Calculated properties

Q: What does OFR2 give for a neutral Zr-on-Mg antisite (site 1 of 3) in Mg3ZrIr4 (space group P4/mmm) (32-atom cell)?
A: The DOS within ~0.4 eV of E_F is 0.345 states/eV per atom.

Q: What does BEEF-vdW give for hexagonal barium iridate (space group P6_3mc)?
A: The DOS within ~0.4 eV of E_F is 0.495 states/eV per atom.

Q: What does r2SCAN+SOC give for Ru incorporated on the Al sublattice in B2 rhodium aluminide (space group Pm-3m) (doped with 6.25% ruthenium)?
A: The DOS within ~0.4 eV of E_F is 0.368 states/eV per atom and the magnitude of the largest atomic orbital magnetic moment is 0.094 μB.

Q: What does r2SCAN give for the neutral Mn self-interstitial in tetragonal MnAu5Cu (space group P4/mmm) (supercell size: 28 atoms)?
A: The DOS within ~0.4 eV of E_F is 0.292 states/eV per atom, the electron spin polarization in an energy window around E_F is -19.17 %, the total spin moment per cell is 22.61 μB and the maximum spin magnetic moment on a single atom is 4.480 μB.

Task: estimate the LDA result for Au incorporated on the Sn sublattice in hexagonal Ni3Sn (sublattice concentration 1/6).
Answer: DOS within ~0.4 eV of E_F 1.191 states/eV per atom

Task: estimate the SCAN+rVV10 result for Zr2TaC2N (space group P3m1).
Answer: DOS within ~0.4 eV of E_F 0.266 states/eV per atom

Task: estimate the AM05 result for neutral Ta on the W site (next to 8 Ta) in orthorhombic Ta7W5 (space group Cmmm) (supercell size: 24 atoms).
Answer: DOS within ~0.4 eV of E_F 0.874 states/eV per atom

Q: What does r2SCAN give for a neutral Nb vacancy (next to 6 Mo and 2 Nb) in Nb3WMo2 (space group Cmmm) (24-atom cell)?
A: The DOS within ~0.4 eV of E_F is 0.784 states/eV per atom.

Task: estimate the LDA result for Mn incorporated on the Al sublattice in NiAs-type aluminium phosphide (space group P6_3/mmc) (sublattice concentration 1/18).
Answer: DOS within ~0.4 eV of E_F 0.218 states/eV per atom, electron spin polarization in an energy window around E_F -10.58 %, total spin moment per cell 2.919 μB and maximum spin magnetic moment on a single atom 2.906 μB

Task: estimate the r2SCAN result for H incorporated on the O sublattice (5-fold site) in hexagonal Ca5Ir3O12 (space group P-62m) (sublattice concentration 1/24) (remark: doubtful: the average over energy may be far from the value at the Fermi level itself, and can even change the other way).
Answer: DOS within ~0.4 eV of E_F 0.465 states/eV per atom

Task: estimate the HSE06 result for a neutral In vacancy in AgZnIn (space group P3m1) (27-atom cell) (remark: doubtful).
Answer: DOS within ~0.4 eV of E_F 0.290 states/eV per atom

Q: What does HISS give for hexagonal V4AuC3 (space group P6_3/mmc)?
A: The DOS within ~0.4 eV of E_F is 0.388 states/eV per atom.